Q: What does DFT-r2SCAN give for AuP (I41/acd, tetragonal)?
A: The E_form is -0.05 eV/atom.

Task: estimate the r2SCAN+U+rVV10 result for VBr2Cl (Fddd, orthorhombic).
Answer: E_form -1.19 eV/atom